Calculated properties

- (010) CoPSc surface (space group #62), d_slab = 3.7 Å: HISS calculated band gap 0.79 eV
- AgF (space group #194): optB88-vdW calculated band gap 0.00 eV; vs measured: AgF (rocksalt, Fm-3m): band gap = 2.8 eV (indirect)